DFT results

formula	system	functional	result
gaseous WHCl5⁻	doublet, anion of: pentachlorohydridotungsten	ωB97X-D3(BJ)	largest Cl–W–H bond angle 158 deg
gaseous WH2Cl3⁺	singlet, cation of: trichlorodihydridotungsten	ωB97X-D3(BJ)	largest Cl–W–H bond angle 127 deg; H–W–H interatomic angle 59 deg